crystal  space group  method  calculated Eg [eV]
spinel ZnCr2S4  Fd-3m  r2SCAN+rVV10  0.9